[ωB97X-D3(BJ)] silylation channel of the gas-phase Mo(CH₂CHCH₂)₄ + Si₂H₆ reaction leading to Mo(CH₂CHCH₂)₃(SiH₃) + SiH₃CH₂CHCH₂: distance between the newly bonded Mo and Si atoms in the first product = 2.53 angstrom, Mayer bond order of the new Mo-Si bond in the first product = 0.78, first product's Hirshfeld charge on molybdenum = 0.45 e, length of the newly formed Si–C bond in the second product = 1.88 angstrom, Mayer bond order between the newly bonded Si and C atoms in the second product = 1.03, Hirshfeld charge of the silicon atom in the second product = 0.31 e